First-principles data

Mg2ZnSe2Te (space group Cmc2_1)
functional: hybrid DFT (HSE06)
mean atomic volume: 27.3 Å³ per atom

Au3Ge (space group Pmmn)
functional: rMS-RPBEl
E_form: 0.02 eV per atom

SnSi4Ge4C (space group Cm)
functional: DFT (PBEsol)
theoretical band gap: 0.00 eV

In2Ga2AsSb3 (space group R-3m), -1.5% uniaxial strain along [0001]
functional: DFT (r2SCAN)
mean atomic volume: 24.6 Å³ per atom

Cs5AuO2Te (space group P4/mmm), +1.5% uniaxial strain along [001]
functional: hybrid DFT (HSE06)
theoretical band gap: 2.17 eV

Mg2GdAu (space group I4/mmm)
functional: hybrid DFT (HSE06)
theoretical band gap: 0.00 eV

FeNiSe (space group P-3m1)
functional: rev-vdW-DF2
E_form: -0.09 eV per atom

hexagonal tungsten carbide, +1.5% uniaxial strain along [11-20]
functional: DFT (r2SCAN)
mean density of states in a window of roughly ±0.2 eV centred on EF: 0.133 states/eV per atom
energy relative to the unstrained structure: 4.291 meV per atom
uniaxial tensile stress (negative in compression): 8.799 GPa

MgCdZn2S4 (space group I-42m), +1.5% biaxial strain in the (001) plane
functional: DFT (r2SCAN)
theoretical band gap: 2.55 eV

Ti2ZnGa3 (space group Cmmm), -1.5% uniaxial strain along [100], other dimensions held
functional: MACE-MPA-0 (machine-learned potential)
energy relative to the unstrained structure: 1.947 meV per atom
uniaxial tensile stress (negative in compression): -2.732 GPa

Al3B3N3SbP2 (space group P31m), +1.5% biaxial strain in the (0001) plane
functional: PBEsol+D3(BJ)
theoretical minimum direct band gap: 0.520 eV

FeNiB2 (space group Imma)
functional: r2SCAN+rVV10
magnetic moment: 0.24 μ_B/atom

Hf2TiS6 (space group R-3), at 2 GPa
functional: DFT-LDA
theoretical minimum direct band gap: 0.790 eV

Ti8AgAuAl6 (space group I4/mmm)
functional: MACE-MPA-0 (machine-learned potential)
E_form: -0.36 eV per atom

LaAu2ZnSn (space group P4/nmm)
functional: MACE-MPA-0 (machine-learned potential)
remark: doubtful: it relaxed to a cell whose proportions differ from the given one's by over 8%
mean atomic volume: 23.0 Å³ per atom

Fr2ZrH6 (space group P-3m1)
functional: DFT (r2SCAN)
mean atomic volume: 21.3 Å³ per atom

CH3N3O2Se (space group P-1), at 2 GPa
functional: r2SCAN+D3(BJ)
remark: without LO-TO splitting
highest Γ-point phonon frequency: 3202 cm-1

Pb2SnZnS4 (space group Pm)
functional: DFT (PBEsol)
average electron effective mass: 0.49 mₑ

Fe5GaSn2 (space group P4/mmm)
functional: SevenNet-0 (machine-learned potential)
elastic modulus C11: 138.9 GPa
elastic modulus C12: 148.0 GPa
elastic modulus C13: 131.6 GPa
elastic modulus C33: 147.1 GPa
elastic modulus C44: 65.16 GPa

Pd2CoNiSb8 (space group P-1), -0.75% biaxial strain in the (001) plane
functional: DFT (PBEsol)
mean density of states in a window of roughly ±0.4 eV centred on EF: 0.451 states/eV per atom
energy relative to the unstrained structure: 1.506 meV per atom
average in-plane stress (σxx + σyy)/2 (tensile > 0): -1.593 GPa

TiMo7 (space group Cmmm), -3% biaxial strain in the (100) plane
functional: DFT-LDA
mean density of states in a window of roughly ±0.2 eV centred on EF: 0.706 states/eV per atom

Co2AgSi4 (space group R-3m)
functional: PET-OMat-S (machine-learned potential)
mean atomic volume: 14.4 Å³ per atom

PbGeSeO6 (space group P312)
functional: DFT (PBEsol)
average electron effective mass: 0.40 mₑ

WCrSi4C6 (space group P3m1), +0.8% biaxial strain in the (0001) plane
functional: SevenNet-l3i5 (machine-learned potential)
energy relative to the unstrained structure: 1.614 meV per atom
average in-plane stress (σxx + σyy)/2 (tensile > 0): 2.918 GPa

Zr2Pt2Se5Te3 (space group P3m1)
functional: HSE06+D3(BJ)
mean density of states in a window of roughly ±0.4 eV centred on EF: 0.196 states/eV per atom

LaZrN2 (space group R-3m), +2.25% biaxial strain in the (0001) plane
functional: DFT (r2SCAN)
unit-cell parameter a: 3.463 Å
c-axis lattice parameter: 17.37 Å
mass per unit volume: 7.127 g/cm3
average distance from each atom to its closest neighbor: 2.404 Å
shortest bond length from La to its first coordination sphere: 2.622 Å
d_max from La to its first coordination shell: 2.622 Å

LuSnO (space group P4/nmm)
functional: DFT (PBEsol)
mean density of states in a window of roughly ±0.2 eV centred on EF: 0.195 states/eV per atom

Ta3WSi2C6 (space group P3m1)
functional: DFT (r2SCAN)
mean density of states in a window of roughly ±0.4 eV centred on EF: 0.350 states/eV per atom

LuZn2SbO6 (space group R3)
functional: MACE-MPA-0 (machine-learned potential)
B0: 60 GPa

Ti2Ag5 (space group I4/mmm), -0.75% uniaxial strain along [100]
functional: DFT (PBEsol)
mean density of states in a window of roughly ±0.2 eV centred on EF: 0.444 states/eV per atom
energy relative to the unstrained structure: 0.415 meV per atom
uniaxial tensile stress (negative in compression): -0.851 GPa

Cd4ZnS5 (space group R3m)
functional: DFT (PBEsol)
mean atomic volume: 23.7 Å³ per atom

beta-quartz silicon dioxide, +0.8% uniaxial strain along [0001]
functional: DFT (r2SCAN)
strain averaged over the two transverse directions: -0.332 %